Computed values

compound	symmetry	case	method	vacuum work function [eV]
D019 Ti3Ga	P63/mmc	(0001) surface	r²SCAN	4.2